Simulation summary

With MACE-MPA-0 (machine-learned potential), we obtain for Nb₄VN₅ (I4/mmm, #139) an atomic volume of 10.6 Å^3/atom.
With LDA, we obtain for TiSiCSn (Pmn2₁, #31) a density of electronic states g(E) within roughly 0.2 eV on either side of the Fermi level of 0.589 states/eV per atom.
With PBE+U, we obtain for MnBi₂O₆ (P4₂/mnm, #136) a net magnetic moment μ of 0.30 μB/atom.
Calculations on Cs₂CdZnO₃ (Pc, #7) with SevenNet-l3i5+D3(BJ) (machine-learned potential) yield a compression modulus of 60 GPa.
With LDA, we obtain for rhombohedral bismuth (R-3m, #166) a density of electronic states g(E) within roughly 0.4 eV on either side of the Fermi level of 0.208 states/eV per atom.
With EAM (force field), we obtain for AlNi₂Cu₂ (R-3m, #166) (remark: doubtful: it relaxed to a cell whose proportions differ from the given one's by over 8%) a second-order elastic constant C44 of 30.92 GPa, a Poisson's ratio (Voigt–Reuss–Hill average) of 0.313, an aggregate compressional wave velocity V_P of 4.432 km s⁻¹, a v_t (polycrystal) of 2.313 km s⁻¹ and a θ_D from elastic constants of 334.3 K.
Calculations on ScInSiGeO₇ (P1, #1) with r2SCAN yield a maximum first-shell Ge–neighbour separation r_max of 1.754 angstrom.
With PBE, we obtain for MoFeB₈ (C2/m, #12) (-2.25% uniaxial strain along [010]) an a of 7.390 angstrom, a b lattice parameter of 2.939 angstrom, a cell length c of 7.300 angstrom, a density ρ of 5.043 g/cm^3, a mean distance to the closest neighbouring atom of 1.810 angstrom and a minimum first-shell distance around B of 1.719 angstrom.
With PBE, we obtain for Ag3Bi2SbS6 (P-3m1) (at 6 GPa) an a of 3.947 angstrom, a cell length c of 18.23 angstrom, a density ρ of 7.129 g/cm^3, a mean distance to the closest neighbouring atom of 2.716 angstrom, a minimum first-shell distance around Bi of 2.804 angstrom and a maximum first-shell Bi–neighbour separation r_max of 2.806 angstrom.
Calculations on SiGe₃O₈ (C2/m, #12) with PBE yield an atomic volume of 9.3 Å^3/atom.
Calculations on Ni₂AlFe (P4/mmm, #123) (on the lattice of Ni2MnFe) with PBE yield a mean distance to the closest neighbouring atom of 2.521 angstrom and an Al-site bond length averaged over the 12 nearest neighbours of 2.550 angstrom.
Calculations on AlTaO₄ (aluminum tantalate) (P-4m2, #115) with PBE yield a ΔE_f of -2.67 eV atom⁻¹.
Calculations on IrCu₃ (Cmmm, #65) (on the lattice of CoCu3) with PBEsol yield a density of electronic states g(E) within roughly 0.2 eV on either side of the Fermi level of 0.624 states/eV per atom and an average Fermi velocity of 4.124 10⁵ m/s.
With PBE, we obtain for AuAlTe₂ (R-3m, #166) a lowest zone-centre optic mode frequency (negative when imaginary) of 50.51 cm⁻¹.
Calculations on stishovite (SiO2) (P42/mnm) with r2SCAN (remark: doubtful: it includes the strain energy of another functional's geometry) yield a ΔE_f of -2.87 eV atom⁻¹. In the lab, it shows a formation enthalpy of -874.4 kJ/mol, or -3.0207 eV/atom (stishovite, 298 K).
With PBE, we obtain for a free-standing 2D crystal of GeSe (germanium selenide) a lowest zone-centre optic mode frequency (negative when imaginary) of 73.90 cm⁻¹.